{"formula": "CuBiO₃", "sg": "R3̄c", "case": "6 GPa", "xc": "DFT-r2SCAN", "remark": "doubtful", "average DOS within approximately ±0.2 eV of the Fermi level [states/eV per atom]": 0.263}
{"formula": "L12 Fe₃Au", "xc": "revPBE", "average DOS within approximately ±0.2 eV of the Fermi level [states/eV per atom]": 1.079, "spin polarization P close to the Fermi level [%]": -71.86, "maximum site-projected spin moment [μB]": 2.730}
{"formula": "MgPb", "sg": "Pmma", "case": "+2% uniaxial strain along [010]", "xc": "DFT-PBE", "remark": "doubtful: the cell may not be fully relaxed", "average DOS within approximately ±0.2 eV of the Fermi level [states/eV per atom]": 0.427, "⟨vF⟩ [10⁵ m/s]": 11.44, "energy relative to the unstrained structure [meV/atom]": 2.106, "stress along the uniaxial loading direction (positive for tension) [GPa]": 0.276}
{"formula": "CrNbCN", "sg": "R3m", "xc": "PBE+D2", "remark": "doubtful", "average DOS within approximately ±0.2 eV of the Fermi level [states/eV per atom]": 0.312, "spin polarization P close to the Fermi level [%]": -22.71}
{"formula": "WCu", "sg": "P4/nmm", "xc": "DFT-PBEsol", "average DOS within approximately ±0.2 eV of the Fermi level [states/eV per atom]": 0.535, "⟨vF⟩ [10⁵ m/s]": 3.972}
{"formula": "InVO₃", "sg": "R32", "xc": "DFT-PBE", "average DOS within approximately ±0.2 eV of the Fermi level [states/eV per atom]": 0.483, "spin polarization P close to the Fermi level [%]": 98.37}
{"formula": "beta-tin Si", "sg": "I41/amd", "xc": "RPBE", "average DOS within approximately ±0.2 eV of the Fermi level [states/eV per atom]": 0.357, "⟨vF⟩ [10⁵ m/s]": 12.73}
{"formula": "SiC", "sg": "P63/mmc", "case": "+2% uniaxial strain along [11-20]", "xc": "DFT-PBE", "average DOS within approximately ±0.2 eV of the Fermi level [states/eV per atom]": 0.111, "energy relative to the unstrained structure [meV/atom]": 5.372, "stress along the uniaxial loading direction (positive for tension) [GPa]": 10.06}